Computed values

(1 0 0) LaPt2Ge surface in Pnma, 3.8 Å thick by HSE (remark: doubtful) => density of states within about 0.2 eV of the Fermi level 0.456 states/eV per atom